Simulation summary

KNa<sub>2</sub>YCl<sub>6</sub> (space group R3, no. 146), -3% (0001) biaxial strain | hybrid DFT (HSE06) | cell volume per atom 28 Å³/atom